kesterite CZTSe, uniaxial strain ∥ [001]: -3%
functional: PBE
strain averaged over the two transverse directions: 1.167 %

Sn₆O in P3̄1c, No. 163
functional: r2SCAN
calculated Eg: 0.0 eV

VNbN in P3m1
functional: PBEsol
formation energy from the elements: -0.9 eV per atom

HfZr2S6 in P-3m1, -3.6% biaxial strain in the (10-10) plane
functional: PBEsol
calculated Eg: 0.0 eV

TaTiCo₆ in P4/mmm, No. 123
functional: PBE
density of states within about 0.2 eV of the Fermi energy: 1.119 states/eV per atom
electron spin polarization in an energy window around EF: -60.51 %
maximum site-projected spin moment: 1.099 μ_B

GeSnS₂Se₂, 2D form
functional: GLLB-SC
remark: doubtful
CBM effective mass: 0.40 m0

MgZnO₂ in P3m1, No. 156, (112̄0) in-plane biaxial strain of +1.5%, no out-of-plane cell relaxation
functional: PBE
mean distance to the closest neighbouring atom: 2.015 angstrom
shortest O–neighbor distance in the first coordination shell: 2.004 angstrom
maximum first-shell O–neighbour separation r_max: 2.030 angstrom

wurtzite zinc telluride
functional: PBE
bulk modulus: 46 GPa
measured: ZnTe (F-43m): bulk modulus = 50.9 GPa

Mo4S4SeTe3 in P3m1
functional: PBE0
calculated direct band gap: 1.557 eV

Ti₂CdP₂ in P4mm, No. 99, pressurized to 10 GPa
functional: PBEsol
crystallographic density Dx: 4.932 g/cm3
mean distance to the closest neighbouring atom: 2.398 angstrom
average P-site bond length (first coordination sphere): 2.411 angstrom

Hg₄Te₃Se in P4̄3m, No. 215
functional: LDA
remark: without LO-TO splitting
ω_max(Γ): 158 cm⁻¹

TiMoCoAl in F4̄3m, No. 216
functional: PBE
lattice constant a: 6.145 angstrom
crystallographic density Dx: 6.577 g/cm3
mean distance to the closest neighbouring atom: 2.661 angstrom